DFT results

With r²SCAN, we obtain for tetragonal TiAl₂Ge (No. 139) a formation energy from the elements of -0.3 eV per atom.